1. 1T-palladium ditelluride, +2.4% biaxial strain in (0001), no Poisson relaxation: PBE lowest q = 0 optical phonon frequency ν<sub>opt</sub> (minus sign if imaginary) 73.36 cm-1